{"formula": "Pb3CaO4", "sg": "Cmmm", "xc": "MACE-MPA-0 (machine-learned potential)", "bulk elastic modulus [GPa]": 94}